DFT results

r2SCAN+rVV10 predicts that the reaction O-H* + Ni(dmamp)2 → O-Ni(dmamp)* + Hdmamp (first ligand exchange; dmamp = 1-dimethylamino-2-methyl-2-propoxo) on hydroxylated (101) surface of α-cristobalite SiO<sub>2</sub>, 4.9 OH nm⁻², all single silanols (slab model with a 1.63 nm² lateral cell) has a d(H–O) at the TS (bond formed) of 1.24 Å, a d(Ni–O) at the TS (bond formed) of 2.23 Å, a d(O–H) at the TS (bond cleaved) of 1.17 Å, a d(Ni–O) at the TS (bond cleaved) of 2.05 Å, a d(Ni–N) at the TS (bond cleaved) of 2.09 Å and a ν<sub>i</sub>(TS), lower bound of 280 cm^-1. r2SCAN+rVV10 predicts that a surface O atom (bonded to Hf, and to Si of the adsorbate; accepting an H bond from O; 0.3 Å below the adsorbate-free surface's top heavy atom) beside the adsorbed product of the step O-H* + SiH(NMe2)3 → O-SiH(NMe2)2* + HNMe2 on (-111)-oriented monoclinic HfO<sub>2</sub> with a hydroxylated surface holding 2.3 terminal OH, 2.3 bridged OH and 2.3 H<sub>2</sub>O per square nanometre (coverage 0.76 × 10¹⁴ cm⁻²) (remark: the product may have lower forms) has a d(O–Hf) of 2.10 Å, a r(O_surf–Si_ads) of 1.61 Å and a H-to-acceptor distance in the hydrogen bond received from oxygen of 1.68 Å.